First-principles data

Compound  Space group  Functional  Remark  Result
Ba6N3H2I  P-3m1  r2SCAN+rVV10  -  m* of holes parallel to the (001) plane 1.7 m_0; effective mass of holes in the c direction 2.1 m_0
SnHg2S  P21/m  r2SCAN+rVV10  -  wavelength at the reflectance minimum 520 nm; reflectivity at the dip wavelength 49 %
LiN2HO6  C2/c  DFT-r2SCAN  -  E_form -0.69 eV atom⁻¹
L12 Al3Y  Pm-3m  DFT-r2SCAN  -  electric field gradient Vzz at Y 0.00 ×10²¹ V/m²; electric field gradient Vzz at Al 2.09 ×10²¹ V/m²; electric field gradient asymmetry η at the aluminum nucleus 0.00; magnitude of CQ(Al) 7.40 MHz; Al NQR frequency ν_NQR (highest line) 2.22 MHz
Np3CeS4  Cmmm  DFT-r2SCAN  -  calculated band-gap energy (incl. SOC) 0.00 eV
GaIr2Sc  P4/mmm  DFT-r2SCAN  -  absorption cross section per unit volume of a small sphere in water from 400 to 700 nm 12 μm²/μm³; absorption cross section per unit volume of a small sphere in water from 700 to 1350 nm 4.8 μm²/μm³
Y4ZnS3  I4/mmm  DFT-r2SCAN  -  bulk modulus B0 84 GPa
Pd2CuTe2  Ibam  DFT-r2SCAN  -  N(EF) including spin-orbit coupling 0.55 per eV per atom
ZrCaO3  Cmcm  DFT-r2SCAN  -  elastic stiffness constant C11 381 GPa; elastic stiffness constant C12 59.1 GPa; elastic stiffness constant C13 47.3 GPa; elastic stiffness constant C22 222 GPa; elastic stiffness constant C23 112 GPa; elastic stiffness constant C33 301 GPa
BiRh4Sr2As3  P-4m2  DFT-r2SCAN  -  N(EF) including spin-orbit coupling 0.55 per eV per atom
C17H8F3N5  P-1  r2SCAN+rVV10  -  mean atomic volume 10.7 Å³/atom
Tb2SmK3S6  C2/m  r2SCAN+rVV10  4f levels left out  energy above the hull (EAH) 1 meV per atom; ρ 4.14 g/cm3